Calculated properties

We ran MACE-MPA-0 (machine-learned potential) on LaIn2BiSe4 (lanthanum indium bismuth selenide) (P2/m) (+1.2% (010) biaxial strain) and found that its volume is 32.0 A^3/atom.
When CdI2-type Te2Zr is calculated with DFT (LDA), the volume is 27.7 A^3/atom.
We ran DFT (r2SCAN) on Al3As2InSb2 (P3m1) and found that its lattice parameter a is 4.242 Å, its c is 14.07 Å, its mass density is 4.462 g/cm3 and its average nearest-neighbor distance is 2.578 Å.
When Sc6Sn2C (scandium tin carbide) (P-3m1) is calculated with BEEF-vdW, the ΔHf is -0.58 eV per atom.